Compound, Space group, Method, Volume-specific absorption cross-section σ_abs/V of a small sphere in H₂O (400–700 nm) [μm²/μm³], Volume-specific absorption cross-section σ_abs/V of a small sphere in H₂O (700–1350 nm) [μm²/μm³]
La12MgAl3, "P4/mmm, no. 123", r2SCAN, 15, 3.6
Sr5Mg4Ag, P4/mmm, r2SCAN, 34, 11
W3NiIr4, "I4/mmm, no. 139", r2SCAN, 8.1, 3.2
MgCoIr, "Imma, no. 74", r2SCAN, 14, 4.2
V2Co2Rh, "P4/mbm, no. 127", r2SCAN, 6.3, 2.7
HfPd6Ge, Cmmm, r2SCAN, 10, 3.0
MgIr2Sn, P4/mmm, r2SCAN, 17, 5.9
LaPtZnGa2, "Imm2, no. 44", r2SCAN, 20, 4.6
YMg4Ag5, "P4/mmm, no. 123", r2SCAN, 22, 3.2
MgHf2Ti, "P4/mmm, no. 123", r2SCAN, 14, 3.3
Ba2AgGa, "P2_1/m, no. 11", r2SCAN, 28, 6.9
La2ScPd2, "P4/mbm, no. 127", r2SCAN, 19, 5.5
Hf4In5Al, "P4/m, no. 83", r2SCAN, 11, 5.2
NiAs-type NiBi, P63/mmc, r2SCAN, 15, 4.1
Sc3Ru2Ga4, "C2/m, no. 12", r2SCAN, 13, 4.0
Ag3Al5, "Cm, no. 8", r2SCAN, 6.7, 1.8